Simulation summary

With MACE-MPA-0 (machine-learned potential), we obtain for MnSnPb (space group Ima2) a Hill shear modulus of 22.97 GPa, an E_VRH of 59.06 GPa, a highest Gamma-point phonon wavenumber of the calculated cell of 124.5 cm-1, a mixing enthalpy with respect to I4/mcm MnSn2 and I4/mcm MnPb2 of 27.73 meV atom⁻¹, a Voigt-Reuss-Hill Poisson ratio ν_VRH of 0.286 and a polycrystalline longitudinal sound velocity of 2.865 km/s. Calculations on Fe2AgS3 (space group P21/c) with r2SCAN meta-GGA yield a theoretical E_gap of 0.0 eV. Calculations on CoCuAl3 (space group R3m) with DFT (PBEsol) yield a lowest optical-branch frequency at the BZ center (negative for an imaginary mode) of 94.45 cm-1. Calculations on tin at the antimony position in MgCuSb (space group Cmc21) (1-in-8 replacement) with r2SCAN meta-GGA yield a lattice parameter along the a axis of 4.336 Å, a b-axis length of 7.505 Å, a c-axis length of 7.172 Å, a ⟨d⟩ from the doped site to its 10 NNs of 2.879 Å and a relative change in volume per atom of -0.324 %. Calculations on selenium at the nitrogen position (site 2 of 2) in orthorhombic MgSiN2 (space group Pna21) (with 12.5% selenium) with HSE06 hybrid DFT yield a lattice parameter along the a axis of 5.492 Å, a b-axis length of 6.705 Å, a c-axis length of 5.149 Å and a relative change in volume per atom of 12.06 %. With vdW-DF2, we obtain for the (100) facet of Co4Ni (space group C2/m) (10.6 Å thick film) a DOS within ~0.2 eV of EF of 1.108 states/eV per atom, a spin polarisation near the Fermi level of -74.12 % and a highest spin moment of any atom of 1.846 Bohr magnetons. With r2SCAN meta-GGA, we obtain for a slab cut parallel to the (110) plane of HfAuCuIn (~9 Å thick) an E_vac − EF of 4.6 eV. With HSE06 hybrid DFT, we obtain for the (001) surface of CaIrInGa2Al (space group Pmma) (7.1 Å film) an E_vac − EF of 3.2 eV. Calculations on a neutral vacancy on the oxygen sublattice (next to 2 Co, 1 Fe and 1 Ni) in CoFeNiO4 (space group Imma) (28-site supercell, all Δμ = 0 relative to the elemental phases) with r2SCAN meta-GGA (remark: doubtful: the run may have ended in a false, metastable or unconverged electronic or spin state) yield an E_form of 5.6 eV. With HISS, we obtain for Zn6S5Te (space group C2) a theoretical direct band gap of 3.165 eV and a direction-averaged hole mass mh (harmonic mean) of 0.427 m₀. Calculations on Hg substituting for Al (5-fold site) in Ca2Au4AgAl3 (space group C222) (1 in 9) with PET-MAD-S 1.6 (machine-learned potential) yield a substitutional energy of 0.9 eV. Calculations on the (100) surface of FeCoPd2 (space group I4/mmm) (3.7 Å film) with PBEsol+SOC yield a surface energy σ of 2.1 J m-2. With r2SCAN+D3(BJ), we obtain for CuCl4 (space group C2/m) a ΔEf of -0.5 eV atom⁻¹. With HISS, we obtain for zinc at the gallium position in a sheet of In3GaSe3S (1-in-4 replacement) a theoretical largest spacing between adjacent energy levels near the Fermi level of 1.485 eV, a theoretical E_LUMO − E_HOMO of 1.032 eV, a net spin magnetic moment per cell of 1 Bohr magnetons and a highest spin moment of any atom of 0.163 Bohr magnetons. With DFT (PBEsol), we obtain for iodine at the chlorine position in Cs2TaClBr5 (space group I4mm) (1-in-4 replacement) a substitutional energy of 0.9 eV. Calculations on iron at the molybdenum position in V7Mo (space group R-3m) (1-in-4 replacement) with r2SCAN meta-GGA yield a lattice parameter along the a axis of 8.317 Å, a c-axis length of 10.68 Å, a ⟨d⟩ from the doped site to its 14 NNs of 2.721 Å and a relative change in volume per atom of -1.543 %.